At the DFT code (PBEsol) level, AlN: AlN with 1 C and 2 O added, and 2 N removed, in charge state −2, structure 9422a0 shows a ΔE vs. initial structure of -1.94 eV.
According to RPBE, UCoAs₂(001) surface in P4/nmm has an Ead of H using RPBE of 0.12 eV, an Ead of N using RPBE of -1.24 eV and a ΔE_H* − ΔE_N* (RPBE) of 1.37 eV.
According to VASP (RPBE), Pt3Ga/Os/Ir(111) at −2% strain, 150 °C has an εd of -2.70 eV, a min. ΔEex with the 2nd layer of 0.69 eV, an E_ads(CO) of -0.943 eV and a metal–CO stretching frequency for on-top CO of 471 1/cm.
At the r2SCAN+rVV10 level, Sc₄O₄SeS in P2/m shows a net magnetization of 0.00 μB per atom.
At the r2SCAN+rVV10 level, cesium titanium iodide in Fm3̄m shows a highest hole effective mass in any crystal direction of 1.09 m₀, an energy separation to the next band at the valence band maximum of 0.00 eV, a smallest vertical gap to the next band up among states near the conduction band edge of 0.00 eV and a smallest separation ΔE_min to the next band for near-edge hole states of 0.00 eV.
At the r²SCAN level, AcRu₄B₄ in P4₂/n shows an average volume per atom of 13.0 Å³ per atom.
According to r2SCAN+rVV10, GdSBr in Pmmn has a density of 5.02 g/cm³, an E_hull (compound itself excluded from the hull) of 27 meV per atom and a cohesive energy of 5.20 eV per atom. In the lab, GdSBr (monoclinic, P21/c) shows a density of 5.62 g/cm³ (X-ray density).
At the r2SCAN+rVV10 level, HfPdGe in Pnma shows an E_f of -0.89 eV per atom.
According to r²SCAN, CsSb₂F₇ in C2/c has a clamped-ion permittivity ε∞ computed with the r2SCAN functional of 2.53.
According to r²SCAN, CaThF₆ in P6̄m2 has a net magnetization of 0.00 μB per atom.
According to r²SCAN, RbSc(HPO₃)₂ in P3̄m1 has a clamped-ion permittivity ε∞ computed with the r2SCAN functional of 2.50.
According to our DFT code (LDA), Zr on nitride planes Al·Al·Al·Al·Al·Al·Ga·Al·Al·Al·Al·Ga·Ga·Ga on GaN at −2.4% strain, In in channel plane 2 (remark: planes in order from the GaN) has an averaged barrier height φ_avg of 1.81 eV, a minimum buckling height of the nitride planes of 0.58 angstrom, a 2DEG depth of 3.47 angstrom and an energy difference between subbands of 1.11 eV.